Simulation summary

Compound	Symmetry	System	Theory	Result
Sc2PtAl4Si2	No. 139	-	LDA	density of states N(E) averaged over approximately EF ± 0.2 eV 0.411 states/eV per atom
scandium monotelluride (ScTe)	No. 194	(0001)-plane biaxial strain: +2%	LAK	density of states N(E) averaged over approximately EF ± 0.2 eV 0.662 states/eV per atom; total energy per atom referenced to zero strain 4.856 meV atom⁻¹; half-trace of the in-plane stress tensor (compression negative) 1.597 GPa
Ti2WAl2	No. 12	-	rSCAN	density of states N(E) averaged over approximately EF ± 0.2 eV 0.656 states/eV per atom
Ni2AgCu5	No. 12	(010)-plane biaxial strain: -1%	HSE06	density of states N(E) averaged over approximately EF ± 0.2 eV 0.200 states/eV per atom; spin polarization P close to the Fermi level -0.19 %; largest local magnetic moment (spin contribution) 1.052 μ_B